Crystal  Space group  Functional  Result
GaIr2Ta2Sb  I-42d  r2SCAN  field gradient Vzz (Ta) -6.89 ×10²¹ V/m²; field gradient's asymmetry (Ta) 0.96; quadrupole coupling size (Ta) 528 MHz; highest NQR line (Ta) 102 MHz; field gradient Vzz (Ga) -0.84 ×10²¹ V/m²; field gradient's asymmetry (Ga) 0.00
Pa3NaRb4Te8  R-3m  r2SCAN+rVV10  field gradient Vzz (Na) 0.096 ×10²¹ V/m²; field gradient's asymmetry (Na) 0.35; quadrupole coupling size (Na) 0.242 MHz; highest NQR line (Na) 0.123 MHz
Sn8AgPd2  C2/m  r2SCAN  field gradient Vzz (Pd) 2.79 ×10²¹ V/m²; field gradient's asymmetry (Pd) 0.44; quadrupole coupling size (Pd) 44.6 MHz; highest NQR line (Pd) 12.9 MHz; field gradient Vzz (Ag) 7.32 ×10²¹ V/m²; field gradient's asymmetry (Ag) 0.59
Cs3Fe2Cl8  C2/m  r2SCAN+U+rVV10  field gradient Vzz (Fe) 10.1 ×10²¹ V/m²; field gradient's asymmetry (Fe) 0.06
AgNiS2O8  C2/m  r2SCAN+U  field gradient Vzz (S) -0.36 ×10²¹ V/m²; field gradient's asymmetry (S) 0.57; quadrupole coupling size (S) 0.604 MHz; highest NQR line (S) 0.318 MHz
VMgTlBr6  C2  r2SCAN+U+rVV10  field gradient Vzz (Tl) -4.72 ×10²¹ V/m²; field gradient's asymmetry (Tl) 0.24; field gradient Vzz (Mg) 0.175 ×10²¹ V/m²; field gradient's asymmetry (Mg) 0.47; quadrupole coupling size (Mg) 0.843 MHz; highest NQR line (Mg) 0.243 MHz
SrCmI4  C2/c  r2SCAN+rVV10  field gradient Vzz (Sr) -2.25 ×10²¹ V/m²; field gradient's asymmetry (Sr) 0.63; quadrupole coupling size (Sr) 16.6 MHz; highest NQR line (Sr) 2.68 MHz
ZnMnSb  P21/m  r2SCAN  field gradient Vzz (Mn) 1.33 ×10²¹ V/m²; field gradient's asymmetry (Mn) 0.53; quadrupole coupling size (Mn) 10.6 MHz; highest NQR line (Mn) 3.03 MHz; field gradient Vzz (Zn) -2.50 ×10²¹ V/m²; field gradient's asymmetry (Zn) 0.51
CuScGe  P-62m  r2SCAN  field gradient Vzz (Sc) 1.73 ×10²¹ V/m²; field gradient's asymmetry (Sc) 0.78; quadrupole coupling size (Sc) 9.19 MHz; highest NQR line (Sc) 1.84 MHz; field gradient Vzz (Cu) -0.46 ×10²¹ V/m²; field gradient's asymmetry (Cu) 0.24
Ag2KRbBr4  I222  r2SCAN+rVV10  field gradient Vzz (Rb) 1.67 ×10²¹ V/m²; field gradient's asymmetry (Rb) 0.21; quadrupole coupling size (Rb) 5.40 MHz; highest NQR line (Rb) 2.72 MHz; field gradient Vzz (K) 0.72 ×10²¹ V/m²; field gradient's asymmetry (K) 0.62
MgGaAl3  P21/m  r2SCAN  field gradient Vzz (Mg) 0.46 ×10²¹ V/m²; field gradient's asymmetry (Mg) 0.27; quadrupole coupling size (Mg) 2.22 MHz; highest NQR line (Mg) 0.656 MHz; field gradient Vzz (Ga) 3.98 ×10²¹ V/m²; field gradient's asymmetry (Ga) 0.05
LaHBrCl  R3m  r2SCAN+rVV10  field gradient Vzz (La) 10.5 ×10²¹ V/m²; field gradient's asymmetry (La) 0.00; quadrupole coupling size (La) 52.4 MHz; highest NQR line (La) 11.2 MHz; field gradient Vzz (H) -0.40 ×10²¹ V/m²; field gradient's asymmetry (H) 0.00
Cu4SrP2  P42/mnm  r2SCAN  field gradient Vzz (Sr) -3.91 ×10²¹ V/m²; field gradient's asymmetry (Sr) 0.34; quadrupole coupling size (Sr) 28.8 MHz; highest NQR line (Sr) 4.76 MHz; field gradient Vzz (Cu) 1.45 ×10²¹ V/m²; field gradient's asymmetry (Cu) 0.20
Ga2ZnCu6  C2/m  r2SCAN  field gradient Vzz (Zn) 1.49 ×10²¹ V/m²; field gradient's asymmetry (Zn) 0.18; quadrupole coupling size (Zn) 4.41 MHz; highest NQR line (Zn) 1.31 MHz; field gradient Vzz (Ga) -0.83 ×10²¹ V/m²; field gradient's asymmetry (Ga) 0.91
SrIn4Ga2  Cmmm  r2SCAN  field gradient Vzz (Sr) 1.87 ×10²¹ V/m²; field gradient's asymmetry (Sr) 0.66; quadrupole coupling size (Sr) 13.8 MHz; highest NQR line (Sr) 2.22 MHz; field gradient Vzz (Ga) 1.29 ×10²¹ V/m²; field gradient's asymmetry (Ga) 0.76
caledonite (Pb5Cu2(CO3)(SO4)3(OH)6)  -  r2SCAN+U+rVV10  field gradient Vzz (Cu) -16.3 ×10²¹ V/m²; field gradient's asymmetry (Cu) 0.08; quadrupole coupling size (Cu) 86.5 MHz; highest NQR line (Cu) 43.3 MHz; field gradient Vzz (C) 2.85 ×10²¹ V/m²; field gradient's asymmetry (C) 0.05
PdCuRbSe5  P21/m  r2SCAN  field gradient Vzz (Rb) -1.63 ×10²¹ V/m²; field gradient's asymmetry (Rb) 0.82; quadrupole coupling size (Rb) 5.26 MHz; highest NQR line (Rb) 2.91 MHz; field gradient Vzz (Cu) 3.31 ×10²¹ V/m²; field gradient's asymmetry (Cu) 0.06
Pu2TeF4  R-3m  r2SCAN+U  field gradient Vzz (Te) 6.27 ×10²¹ V/m²; field gradient's asymmetry (Te) 0.00
Cr2GaNa3S6  C2/m  r2SCAN  field gradient Vzz (Ga) 0.69 ×10²¹ V/m²; field gradient's asymmetry (Ga) 0.30; quadrupole coupling size (Ga) 2.86 MHz; highest NQR line (Ga) 1.45 MHz; field gradient Vzz (Cr) 0.53 ×10²¹ V/m²; field gradient's asymmetry (Cr) 0.54
RhScCa2O6  P21/c  r2SCAN  field gradient Vzz (Ca) -2.17 ×10²¹ V/m²; field gradient's asymmetry (Ca) 0.06; quadrupole coupling size (Ca) 2.14 MHz; highest NQR line (Ca) 0.459 MHz; field gradient Vzz (Sc) -0.71 ×10²¹ V/m²; field gradient's asymmetry (Sc) 0.29
Cd2BaCs2O4  C2/m  r2SCAN  field gradient Vzz (Cs) -12.2 ×10²¹ V/m²; field gradient's asymmetry (Cs) 0.96; quadrupole coupling size (Cs) 1.01 MHz; highest NQR line (Cs) 0.196 MHz; field gradient Vzz (Ba) 14.6 ×10²¹ V/m²; field gradient's asymmetry (Ba) 0.34
Cs2PbPdCl6  Fm-3m  r2SCAN+rVV10  field gradient Vzz (Cl) 14.8 ×10²¹ V/m²; field gradient's asymmetry (Cl) 0.00; quadrupole coupling size (Cl) 29.2 MHz; highest NQR line (Cl) 14.6 MHz
LuMnF5  C2/c  r2SCAN+U  field gradient Vzz (Lu) 18.7 ×10²¹ V/m²; field gradient's asymmetry (Lu) 0.54; quadrupole coupling size (Lu) 1581 MHz; highest NQR line (Lu) 329 MHz; field gradient Vzz (Mn) -6.53 ×10²¹ V/m²; field gradient's asymmetry (Mn) 0.18
Rb2AcNp2O7  P21  r2SCAN+U  field gradient Vzz (Ac) 32.2 ×10²¹ V/m²; field gradient's asymmetry (Ac) 0.12
In2YEu  P4/mmm  r2SCAN  field gradient Vzz (Eu) -3.88 ×10²¹ V/m²; field gradient's asymmetry (Eu) 0.21; quadrupole coupling size (Eu) 84.7 MHz; highest NQR line (Eu) 25.2 MHz; field gradient Vzz (Y) 2.73 ×10²¹ V/m²; field gradient's asymmetry (Y) 0.23
HgAg2Rb3F9  P-3m1  r2SCAN  field gradient Vzz (Ag) 3.42 ×10²¹ V/m²; field gradient's asymmetry (Ag) 0.01
Ce2PH2Cl  P-3m1  r2SCAN  field gradient Vzz (Cl) 2.19 ×10²¹ V/m²; field gradient's asymmetry (Cl) 0.02; quadrupole coupling size (Cl) 4.32 MHz; highest NQR line (Cl) 2.16 MHz
Zn9Ni2Sr3  Immm  r2SCAN  field gradient Vzz (Ni) 2.67 ×10²¹ V/m²; field gradient's asymmetry (Ni) 0.55; quadrupole coupling size (Ni) 10.4 MHz; highest NQR line (Ni) 5.48 MHz
LT-TiTbGe  -  r2SCAN  field gradient Vzz (Ti) -0.53 ×10²¹ V/m²; field gradient's asymmetry (Ti) 0.00; quadrupole coupling size (Ti) 3.14 MHz; highest NQR line (Ti) 0.672 MHz; field gradient Vzz (Ge) 1.46 ×10²¹ V/m²; field gradient's asymmetry (Ge) 0.00
CsCaErBr6  P312  r2SCAN+rVV10  field gradient Vzz (Cs) -2.73 ×10²¹ V/m²; field gradient's asymmetry (Cs) 0.00; quadrupole coupling size (Cs) 0.226 MHz; highest NQR line (Cs) 0.049 MHz; field gradient Vzz (Ca) 0.092 ×10²¹ V/m²; field gradient's asymmetry (Ca) 0.00
TaMnCa2O6  P21/m  r2SCAN+U  field gradient Vzz (Mn) -3.28 ×10²¹ V/m²; field gradient's asymmetry (Mn) 0.42; quadrupole coupling size (Mn) 26.1 MHz; highest NQR line (Mn) 7.59 MHz; field gradient Vzz (Ta) -20.1 ×10²¹ V/m²; field gradient's asymmetry (Ta) 0.38
RhIr2  Immm  r2SCAN  field gradient Vzz (Rh) 1.18 ×10²¹ V/m²; field gradient's asymmetry (Rh) 0.59